| Formula | System | Functional | Remark | ⁷¹Ga QCC (C_Q) [MHz] |
|---|---|---|---|---|
| low-density amorphous structure of InGaZnO4 at 5.53 grams per cubic centimetre | Ga atom (bonded to 5 O at 1.83 to 1.98 Å), no defects, quench #5 | LAK on r²SCAN geometries | such values missed their lab check; a learned potential made the glass | -7.0 |